{"compound": "4H-SiC", "system": "silver at the silicon position (AgSi), 4H polytype, charge -1, spin 1, on the hexagonal site of Si, about C3v symmetry, nucleus: Ag with 4 C at 2.13 to 2.15 Å, part of the defect, 2.14 Å from the atom with the most spin", "method": "HSE06", "remark": "transition-metal guests' couplings missed their lab check; the orbital term is left out, and may be large", "silver-107 anisotropic hyperfine interaction parameter b (with A∥ = a + 2b) [MHz]": 11.1}